First-principles data

Crystal; Symmetry; System; Theory; Remark; Result
4H-carborundum; -; substitutional hydrogen impurity at the carbon site, 4H, C k site, -1 charge state, off-center H; r2SCAN + T-matrix; "not checked against measurements; the defect's scattering is probably a little low; a charged defect's resonance can depend on the cell's size; rough, as a distortion around the defect is nearly unstable"; lowest resonant phonon-scattering frequency (sharp or broad, from the scattering phase shifts) 3.1 THz
dissociation of adsorbed CH3CH2I into adsorbed CH2CH2I and H on C2H5-precovered Ru(0001) (4.9 C2H5 per nm²); -; 1.02 nm² surface supercell; harmonic transition-state theory on rev-vdW-DF2; "this method missed its lab check on clean surfaces' barriers; the layer has a lower arrangement that the search missed; the barrier may be too high, as the path starts above the reactants' lowest state; the search may have missed a lower arrangement of the layer"; "log10 of the forward rate constant in s⁻¹ (200 °C) 1.6; log10 of the forward rate constant in s⁻¹ (300 °C) 3.4; log10 of the forward rate constant in s⁻¹ (400 °C) 4.7"
Pca2₁ HfO2 with 6.25% La on cation sites, compensated by vacancies on 1.56% of O sites; -; εxx = εyy = -1% referred to the polar phase's (111) plane, this phase's own lowest-energy orientation, one SQS realization, Hf30La2O63; r2SCAN meta-GGA; not checked against measurements; energy relative to the polar Pca21 film 0.0 meV per formula unit
an extra La atom in amorphous MgAl2O4; -; charge +3, mean over cells; r2SCAN meta-GGA; a learned potential made the glass; "Bader charge of La (at the transition state of migration) 2.09 e; net spin moment (at the transition state of migration) 0.0 μB; distance from La to its nearest atom (at the transition state of migration) 2.22 Å; strain energy of the glass (at the transition state of migration) 7.66 eV"
reaction Sc(Me-amd)Cp2* → ScCp2* + Me-amd* on Al/Sc-terminated Al3Sc(111) precovered with 2.0 Me-amd per nm²; -; 2.03 nm² cell, Me-amd: N,N'-dimethylacetamidinate; rev-vdW-DF2; "this method missed its lab check on clean surfaces' barriers; it binds differently on the clean surface; the clean surface's value is doubtful"; energy of the transition state less that on the clean surface, both relative to the gas 2.72 eV
aqueous cleavage of the Si-Si bond of Si(OH)3-SiH2CH3 (a cluster model of carbon-doped silicon) by HF; -; plus 3 explicit H2O, etchant conc. 1 M, proceeding associatively; B3LYP-D4/C-PCM; this method missed its lab check; Gibbs energy rise at 25 °C (between the two points that set ωB97M-V's barrier) 123.4 kJ/mol
6-cation-layer free-standing (001) slab of α-PbO2-structured TiO2 (Pbcn); -; indexed with a = 4.5 Å, b = 5.5 Å, c = 4.9 Å, (2×1) slab, each surface with 5 adsorbed H2O per 50 Å²; LDA on r2SCAN+rVV10 geometries; the same calculation in r2SCAN+rVV10 missed its lab check; "surface energy (mean of both faces, relative to the crystal and free H2O at 0 K) -0.99 J/m²; energy change from the bare film (per H2O taken up, negative if favorable) -1.517 eV"
cubic boron nitride; -; boron vacancy defect next to a substitutional oxygen impurity at the nitrogen site, charge +1, spin 3/2, about C3v symmetry, nucleus: B with 4 N at 1.53 to 1.57 Å, 1.53 Å from the atom with the most spin, mean of 3 alike; HSE06 hybrid DFT; "a state with opposed spins is lower; not HSE06's ground state; in a test radical the isotropic part was over 25% off the all-electron value"; "isotropic ¹¹B hyperfine coupling a -7.56 MHz; axial ¹¹B hyperfine coupling b (A∥ = a + 2b) 1.11 MHz"
chlorinated monoclinic HfO2(-111), with 9.2 Cl per nm²; -; ligand transfer Cl* + Zn(C2H5)2 → C2H5* + ZnCl(C2H5), which hands C2H5 to a top Hf atom (originally bonded to 4 O and 3 Cl), 1.31 nm² cell; r2SCAN+rVV10; "not checked against measurements; includes the strain of a crowded layer"; reaction energy (from the separated reactants to the separated products, in the surface's lowest form found) 0.36 eV
β2 phase of the otherwise clean GaAs(001)-(2×4) surface; -; "reaction AsHC(CH3)3* → AsH* + H* + CH2C(CH3)2(g) (β-hydride elimination; the group's β H atom goes to a surface Ga atom that is two bonds from its site) at a threefold atom at the trench's edge and the dimer atom that it bears (Ga-AsHC(CH3)3 and As-H), surface cell area 2.55 nm²"; transition-state theory on RPBE//r2SCAN+rVV10; "not checked against measurements; a lower path may exist; the reference surface relaxed to a lower form"; "log10 of the rate constant of crossing the barrier in s⁻¹ (400 °C) -5.0; log10 of the rate constant of crossing the barrier in s⁻¹ (550 °C) -1.6; log10 of the rate constant of crossing the barrier in s⁻¹ (700 °C) 0.7"
a free-standing (110) film of 6 cation layers cut from rutile (P42/mnm) TiO2; -; 2×1 cell, bare, doped with 2 Sc for Ti and 1 O vacancy per 38 Å² cell, dopants in the outermost cation layer; r2SCAN+rVV10; "not checked against measurements; the k-mesh can miss a band edge"; "ionisation energy (face near the dopants) 6.88 eV; ionisation energy (far face) 7.55 eV; electron affinity (face near the dopants) 4.61 eV; electron affinity (far face) 5.28 eV; theoretical band gap (counting any surface states) 2.27 eV"
CH3C(CH2)NCCH3 on the (101) face of Al/Cu-terminated θ-CuAl2; -; -; rev-vdW-DF2; -; "shortest bond from adsorbate C to surface Al 2.04 Å; shortest bond from adsorbate N to surface Al 1.96 Å; shortest bond from adsorbate C to surface Cu 2.02 Å; longest C-C bond length within the adsorbate 1.52 Å; longest C-N bond length within the adsorbate 1.44 Å"
CHCHCHCHCH* on Ir(100); -; -; rev-vdW-DF2; some starts fell apart, so it may be short-lived; "shortest bond from adsorbate C to surface Ir 2.03 Å; longest C-C bond length within the adsorbate 1.51 Å"
cubic Y2O3; Ia-3; Al on Y's site next to Al on Y's site, charge 0, on the Y site with 6 O at 2.25 to 2.33 Å and the Y site with 6 O at 2.28 Å, atom: O with 1 Al at 1.86 Å and 2 Y at 2.21 to 2.26 Å, 1.9 Å from the defect; HSE06 ΔSCF on r2SCAN geometries; such values missed their lab check; core-level O 1s binding-energy shift (relative to the perfect crystal) -0.48 eV
ZnTe (zinc telluride); -; substitutional antimony impurity at the zinc site, defect charge +1, conc. 1E20 cm-3, temp. 300 K, relaxation-time approx., w/o free-carrier scattering; PBEsol (partly with r2SCAN force constants) + T-matrix and Boltzmann transport; "the same calculation in r2SCAN missed its lab check on dopants that give free carriers; the defect's scattering is probably a little low; from a small supercell, whose images affect the defect strongly"; "phonon frequency (below which 50% of the heat is carried) 1.3 THz; phonon mean free path (below which 50% of the heat is carried) 60 nm"
2×1-reconstructed (100) face of silicon with one hydrogen atom chemisorbed on every dimer atom; -; "band of the rock of CH3 bonded to C (mixed with the symmetric Mo-N stretch of N bonded to C and Mo; the highest in wavenumber of 5 such; one mode per cell) at the reacting site after the step Si-H* + Mo(NtBu)2(NMe2)2 → Si-Mo(NtBu)2(NMe2)* + HNMe2, 1.2 nm² supercell"; DFT (PBEsol); the product may have lower forms; harmonic wavenumber 1124 cm-1
GaP(110) at zero adsorbate coverage; -; "etch step *GaBr + HBr(g) → *GaBr-Br + H (on 1 P), where Br is shared with Ga (HBr splitting its H-Br bond; once the site has reacted with 1 HBr), surface unit cell of 1.25 nm²"; rev-vdW-DF2//r2SCAN+rVV10; "not checked against measurements; the product is barely a minimum"; reaction energy (from the separated reactants to the product) -0.74 eV
Si segregated to the coincidence interface between Ir(111) and N-terminated wurtzite AlN(000-1); -; areal solute density 1/0.77 nm⁻², commensurate 4:3 surface cells, θ = 30°, ε(AlN) = 1%, 1%; RPBE; "the same calculation in r2SCAN missed its lab check; an idealized interface, with no sites tried inside the AlN; the fracture surfaces are metastable"; Rice-Wang change in the work of separation per solute atom (negative if embrittling) (solute on the Ir fracture surface) -0.36 eV
amorphous GeS2; -; reaction Ge-S + H2 → Ge-H + H-S of one molecule with one Ge-S bond, at one 2.14 Å bond picked for a low product, with the attacked Ge bonded to 3 S, and the leaving S to 2 Ge at an angle of 104° to the bond, before the molecule comes; r2SCAN+rVV10; a learned potential made the glass; "Bader charge of the attacked Ge 1.31 e; Bader charge of the leaving S -0.64 e"
corundum (aluminum(III) oxide); -; substitutional hafnium impurity at the aluminum site next to a substitutional gallium impurity at the aluminum site, charge 0, spin 1/2, about C3 symmetry, nucleus: Al with 6 O at 1.80 to 2.00 Å, 2.91 Å from the atom with the most spin, mean of 3 alike; PBEsol on HSE06 geometries; this charge is never the stable one; "quadrupole coupling eQVzz/h of ²⁷Al -4.05 MHz; net spin on the atom (in its Voronoi cell) 0.000 electrons"
bare Ge(100), with buckled dimers (p(2×2)); -; "N atom (in C6H18N3Sn; bonded to 2 C and Sn, and to Ge of the surface; one of 2 alike) of reacted Sn(NMe2)4 (split into C6H18N3Sn (on Ge) and C2H6N (on Ge)), coverage 0.78 per nm²"; r2SCAN ΔSCF on r2SCAN+rVV10 geometries; "not checked against measurements; other products may be lower"; "core-level N 1s binding-energy shift (relative to N bonded to 2 C and Sn in gaseous Sn(NMe2)4) 0.23 eV; initial-state part of the N 1s shift (relative to N bonded to 2 C and Sn in gaseous Sn(NMe2)4) 2.22 eV; final-state (screening) part of the N 1s shift (relative to N bonded to 2 C and Sn in gaseous Sn(NMe2)4) -1.99 eV"
Ir2Si-terminated MnP-type IrSi(101) / 7.3 O atoms per nm² / Ir2Si-terminated MnP-type IrSi(101) junction; -; sequence from the lowest layer up, close-packed rows parallel, top and bottom leads aligned; r2SCAN meta-GGA; "an idealized interface; a lower structure may exist"; net Bader charge per area of the O -12.5 e/nm²
bare monoclinic ZrO2(001); -; "Si atom (in C3H9Si; bonded to 3 C, and to O of the surface) of reacted SiMe3Cl (split into C3H9Si (on O) and Cl (on Zr)), coverage 0.93 per nm²"; HSE06 ΔSCF on r2SCAN+rVV10 geometries; "its lab check passed, but had no case like this; the surface is metastable, as it has a lower form; other products may be lower"; core-level Si 2p3/2 binding energy (from the vacuum level of the adsorbate-free surface, calibrated to one measured line) 106.06 eV
GaN (gallium mononitride); -; substitutional antimony impurity at the gallium site, charge state +1, 1 unpaired electron, free-carrier scattering neglected, directionally averaged; r2SCAN + T-matrix and Boltzmann transport; "this method missed its lab check on dopants that give free carriers; the defect's scattering is probably a little low; leaves out scattering by the defect's spin or reorientation"; "threshold defect concentration (lowering the lattice thermal conductivity at 300 K by 10%) 9e+17 cm⁻³; threshold defect concentration (lowering the lattice thermal conductivity at 300 K by 50%) 2.7e+19 cm⁻³"
Pca2₁ HfO2 with 6.25% Gd on cation sites, compensated by vacancies on 1.56% of O sites; -; εxx = εyy = -3% referred to the polar phase's (001) plane, this phase's own lowest-energy orientation, one SQS realization, Hf30Gd2O63; DFT (PBEsol); "not checked against measurements; 4f levels left out"; theoretical band gap (counting any defect levels) 3.43 eV
amorphous InGaZnO4 with a surface OH density of 6.9 nm⁻²; -; "band of the antisymmetric Si-O stretch of O bonded to Ga and Si (mixed with the Ga-O stretch of O bonded to Ga and Si; one mode per cell) at the reacting site after the step O-H* + O-SiH2(NEt2)* → (O)2SiH2* + HNEt2 (earlier: SiH2(NEt2)2 binds at O-H and loses NEt2 as HNEt2), 1.2 nm² supercell"; r2SCAN+rVV10; "one small patch, and a learned potential made the glass; the product may have lower forms"; "mean length of the stretching bonds 1.630 Å; Cartesian force constant between the bond's two atoms (along the bond) 26.1 eV/Å²; share of the named motion in the band 56 %"
α-cristobalite SiO2(101) with 4.9 single silanols per nm²; -; "band of the Si-O stretch of OH bonded to Si (mixed with the motion of the slab's own bonds; the lower in wavenumber of 2 such; one mode per cell) at the reacting site before the step O-HfCl3* + H2O → O-HfCl2(OH)* + HCl (earlier: HfCl4 binds at O-H and loses Cl as HCl), 1.6 nm² cell"; r2SCAN+rVV10; not checked against measurements; infrared intensity (per cell, field normal to the surface) 30 km/mol
aqueous cleavage of the Zn-O bond of Zn(OH)(H2O)2-OIn(OH)2(H2O) (a cluster model of an oxide of In, Ga, Zn or Sn, such as IGZO or ITO) by H2O2 (keeping its O-O bond); -; 3 additional explicit water molecules, 1 M etchant, pathway in which the metal first binds the incoming group; LC-ωPBE-D3(BJ)/SMD//B3LYP-D4; "this method missed its lab check; the metal has fewer neighbors than in many solids, so may react far more easily than its film; the metal may hold too few waters; ωB97M-V's barriers on metals are below measured ones; forms with a further bridge, which can be much lower, were left out"; log10 of the Eyring rate per bond in s⁻¹ (25 °C, 1 mol/L of etchant) 6.9
wurtzite AlN; P63mc; Y on Al's site next to a vacancy of N, charge +2, spin 1/2, about Cs symmetry, nucleus: N with 4 Al at 1.85 to 1.94 Å, 1.85 Å from the atom with the most spin, mean of 2 alike; r2SCAN on HSE06 geometries; in a test radical the isotropic part was over 25% off the all-electron value; "isotropic ¹⁴N hyperfine coupling a 6.10 MHz; axial ¹⁴N hyperfine coupling b (A∥ = a + 2b) 0.98 MHz"
Si solute atom at the [001] symmetric tilt Σ5 (210) grain boundary in face-centred cubic Al; -; Γ = 1/0.89 atoms/nm²; DFT (PBEsol); only its sign in r2SCAN was checked against measurements; Rice-Wang change in the work of separation per solute atom (negative if embrittling) (solute at its most stable site on either fracture surface) -0.13 eV
cubic diamond (carbon); -; substitutional zinc, total magnetic moment 1 μB for q = -1 and 0 μB for q = -2; DD-r2SCAN; -; "transition level above valence band (-1/-2) 3.15 eV; transition level below conduction band (-1/-2) 2.44 eV"
AlZr3; Pm-3m; randomly placed Al vacancies, Al-site fraction 23%, overall site fraction 5.8/100; DFT (PBEsol); -; density of states at the Fermi level 0.80 states/(eV atom)